r²SCAN+rVV10 gives Pa2Ir6B (protactinium iridium boride) [Fm-3m] a calculated E_g of 0.00 eV. r²SCAN, against HSE06's band edges predicts that vanadium incorporated on the Si sublattice in Cu2SSiTe3Zn [Cm] has an acceptor CTL w.r.t. VBM of 0.55 eV, an ionization energy of the deepest defect level, measured from the nearer band edge of 0.55 eV, a peak emission energy E_em of the defect of 0.47 eV and a classical capture barrier of 0.65 eV.